Computed values

At the r²SCAN+rVV10 level, the calcium germanide CaGe3 [R-3m] shows a volume of 23.1 Å³/atom.
According to HSE, the lutetium hafnium tantalum oxide LuHfTaO6 [Pc] has a magnetic moment of 0.00 μB/atom.
At the r²SCAN level, the (201) facet of YRhGeO5 [Pbam] shows an ionization potential of 4.97 eV.
According to r²SCAN, the (100) surface of Y5Pt2In4 [Pbam] has a work function of 3.46 eV.
According to r²SCAN, the Ba-Mn-Pd compound Ba2MnPd2 [P-3m1] has a magnetic moment of 0.00 μB/atom.
At the r²SCAN level, RbKLi2Mn4As4 [P4/nmm] shows an elongation of the equilibrium shape of 1 and a share of the equilibrium shape on its main form of face of 82 %.
At the r²SCAN level, In3AlS6 [R3] shows a magnetic moment of 0.00 μB/atom.
According to r²SCAN+rVV10, Li6Nb5WOF35 [P1] has a formation energy of -3.31 eV/atom.
According to r²SCAN+U, YCuO2 [Pnma] (no spin) has a density of 5.31 g/cm³.
At the r²SCAN level, the (10-11) surface of Fe3C [P6322] (remark: on (10−11), next to Fe) shows an energy of N2's fragments side by side in r2SCAN of 0.63 eV.
At the r²SCAN+U level, the (01-12) facet of Sr3LaAl8Th4O24 [R32] shows a surface energy of 1.27 J/m2.
According to r²SCAN+rVV10, the (02-21) surface of Cd(OH)F [R3m] has a surface energy of 0.68 J/m2.
At the r²SCAN level, the (100) facet of Ag7NiAl7SiTe16 [P2] (non-spin-polarized) shows a surface energy of 0.29 J/m2.
At the r²SCAN level, the tantalum ruthenium telluride TaRuTe4 [C2/m] (non-spin-polarized) shows a formation energy of -0.41 eV/atom.
According to r²SCAN+rVV10, ScCr5Te9 [P-3] has a formation energy of -0.61 eV/atom.
At the HSE level, Y8AlSi2O16(AsO4) [P1] shows a calculated band gap of 5.90 eV.
At the HSE level, zirconium tetrachloride (ZrCl4) [P21212] shows a calculated band gap of 4.43 eV.
At the r²SCAN+rVV10 level, the barium antimonide Ba2Sb [I4/mmm] shows a bulk modulus of 26 GPa.
According to r²SCAN, RaBaAlNbO6 [F-43m] has a volume of 13.0 Å³/atom.
According to HSEsol, Cs16Ag7In8BrCl48 [I4/mmm] has a formation energy of -1.53 eV/atom.
According to G₀W₀@r²SCAN (with r²SCAN's spin-orbit coupling added), NbSbO5 [P-1] has a calculated least direct gap by G0W0 with spin-orbit coupling of 4.61 eV and a calculated excess of the least direct gap over the band gap by G0W0 with spin-orbit coupling of 0.13 eV.
At the r²SCAN level, the sodium tantalum carbide Na2Ta8C9 [R-3m] shows a calculated band gap of 0.00 eV.
According to r²SCAN, the Mn-Fe-Al compound MnFe5Al6 [Cmmm] has a formation energy of -0.27 eV/atom.
At the r²SCAN level, Zn2GaSbN4 [Pmn21] shows a density of 6.30 g/cm³, an energy above competing phases of 38 meV/atom and a cohesive energy of 3.57 eV/atom.
At the r²SCANh level, the barium palladium selenide BaPdSe [Cmcm] shows a calculated band gap of 0.94 eV.
According to r²SCAN, the (001) facet of tantalum aluminum nitride Ta3AlN [Cmcm] has a surface energy of 2.30 J/m2.
At the r²SCAN level, the manganese platinum boride Mn9Pt2B8 [Pbam] shows a density of 8.59 g/cm³, an energy above competing phases of 132 meV/atom, a cohesive energy of 5.11 eV/atom and a states at Fermi level of 0.26 per eV per atom.
At the r²SCAN level, Be2GaGeSiN5 [C2] shows a density of 4.63 g/cm³ and a cohesive energy of 5.26 eV/atom.
At the r²SCAN+rVV10 level, wurtzite-derived zinc silicon nitride shows a bulk modulus of 218 GPa.
According to r²SCAN, Ba3Ir2Ga3 [Cmcm] has a density of 7.72 g/cm³, an energy above competing phases of 39 meV/atom, a cohesive energy of 4.12 eV/atom and a states at Fermi level of 0.58 per eV per atom.
At the G₀W₀@r²SCAN level, Ca16Si3Sb2Te7 [P1] (start: r²SCAN) shows a least direct gap by G0W0 from r2SCAN of 2.06 eV and an excess of the least direct gap over the band gap by G0W0 from r2SCAN of 0.19 eV.
According to HSE, LiAgAu2Ti2O6 [Ama2] has a calculated least direct gap of 1.99 eV and a calculated band gap with spin-orbit coupling of 1.83 eV.